| formula | space group | case | theory | computed band gap Eg [eV] |
|---|---|---|---|---|
| Cs2LuAgF6(110) surface | Fm-3m | 12.9 Å thick film | N12-SX | 3.93 |